Computed values

rhombohedral CsSrF3 in R-3c, neutral fluorine vacancy defect (Vac(F)), 30-atom simulation cell | GGA-PBEsol | net spin magnetic moment per cell: 1 Bohr magnetons | maximum local spin moment: 0.036 Bohr magnetons
trigonal Cu2FeAlO4(11-20) in P-3m1, film thickness 4.2 Å | GGA-PBEsol (remark: doubtful) | IP: 4.29 eV